Computed values

DFT (r2SCAN) gives Zn5Au5Nd2 (Pmmm) a V/N of 18.9 Å^3/atom.